[DFT (r2SCAN)] MgO (magnesium oxide), gallium–boron complex (Ga_Mg–B_Mg), charge 0, Cs symmetry, atom: the defect's B, with 2 O and 1 Ga as neighbours: highest single-atom vibrational wavenumber with all other atoms frozen = 1041 1/cm, second-highest vibrational wavenumber from the single-atom partial Hessian (all other atoms frozen) = 891 1/cm, Einstein-oscillator wavenumber ν̃_E for one atom vibrating along its axis of smallest force constant in an otherwise rigid lattice = 549 1/cm
[DFT (r2SCAN)] GaN (gallium nitride), lithium–boron complex (Li_Ga–B_Ga), charge -1, C1 symmetry, atom: the defect's Li, with 3 N as neighbours: highest single-atom vibrational wavenumber with all other atoms frozen = 521 1/cm, second-highest vibrational wavenumber from the single-atom partial Hessian (all other atoms frozen) = 510 1/cm, Einstein-oscillator wavenumber ν̃_E for one atom vibrating along its axis of smallest force constant in an otherwise rigid lattice = 328 1/cm
[DFT (r2SCAN)] zinc-blende GaAs [F-43m], Be on Ga's site next to Si on Ga's site, charge 0, Cs symmetry, atom: the defect's Be, with 4 As as neighbours: highest single-atom vibrational wavenumber with all other atoms frozen = 468 1/cm, second-highest vibrational wavenumber from the single-atom partial Hessian (all other atoms frozen) = 455 1/cm, Einstein-oscillator wavenumber ν̃_E for one atom vibrating along its axis of smallest force constant in an otherwise rigid lattice = 421 1/cm
[DFT (r2SCAN)] ZnSe (zinc selenide), vacancy–lithium complex (V_Zn–Li_Zn), charge -1, Cs symmetry, atom: the defect's Li, with 3 Se as neighbours: highest single-atom vibrational wavenumber with all other atoms frozen = 406 1/cm, second-highest vibrational wavenumber from the single-atom partial Hessian (all other atoms frozen) = 352 1/cm, Einstein-oscillator wavenumber ν̃_E for one atom vibrating along its axis of smallest force constant in an otherwise rigid lattice = 198 1/cm